Simulation summary

## Ti2CoIrAs2 (space group P-4m2)
optB88-vdW results
remark: doubtful: it includes the strain energy of another functional's geometry
energy of mixing ΔE_mix (reference states: TiIrAs and TiCoAs, both in space group F4̄3m): 21.49 meV atom⁻¹